Computed values

formula & symmetry & case & method & remark & result \\
\hline
ZnLuAlTe$_4$ & I$\bar{4}$ & - & revPBE0 & - & theoretical E$_g$ 3.3 eV \\
TiSSe & - & 2D form, +1% uniaxial strain in its plane, at right angles to a shortest lattice vector & DFT-HSE06 & doubtful: the step to a band edge, which was taken from another method's bands, may not hold here & theoretical E$_g$ 0.0 eV \\
Ti$_3$Ni$_5$Al$_4$ & Pmm2 & - & DFT (LDA) & - & electronic density of states near the Fermi level (within about 0.4 eV) 0.796 states/eV per atom \\
Li$_2$HgSiSSe$_3$ & Cm & - & DFT-PBEsol & - & theoretical E$_g$ 1.3 eV \\
Sr$_2$W$_3$O$_8$ & C2/m & -3.6% biaxial strain in the (010) plane & MS-PBEl & - & electronic density of states near the Fermi level (within about 0.4 eV) 0.111 states/eV per atom \\
Na2Li2TiS2O2 & C2/m & - & SCAN & - & electron effective mass 2.29 m_0 \\
TaPt$_6$Pb & Amm2 & +1% biaxial strain in the (100) plane & DFT-r2SCAN & - & electronic density of states near the Fermi level (within about 0.4 eV) 0.495 states/eV per atom; energy difference ΔE with respect to the unstrained lattice 2.180 meV/atom; mean biaxial stress (tension positive) 2.079 GPa \\
MoFe$_7$ & P$\bar{6}$m2 & - & DFT-PBEsol & doubtful & electronic density of states near the Fermi level (within about 0.2 eV) 1.045 states/eV per atom; maximum local spin moment 1.109 μ_B \\
ZrPtS$_4$ & P2/m & - & r2SCAN+D3(BJ) & - & m$_h$* (harmonic average over directions) 0.638 m_0 \\
ordered Mg$_{0.25}$Cd$_{0.75}$Po & P$\bar{4}$3m & - & BEEF-vdW & - & formation enthalpy -0.4 eV/atom \\
ordered Zr$_{0.5}$Ti$_{0.5}$Pd & P4/mmm & - & DFT-PBEsol & - & volume 17 Å³ per atom \\
discandium carbide & P$\bar{3}$m1 & -1.5% biaxial strain in the (0001) plane & OFR2 & - & electronic density of states near the Fermi level (within about 0.2 eV) 0.760 states/eV per atom; average band velocity magnitude at E$_F$ 2.166 10⁵ m/s; energy difference ΔE with respect to the unstrained lattice 7.275 meV/atom; mean biaxial stress (tension positive) -4.057 GPa \\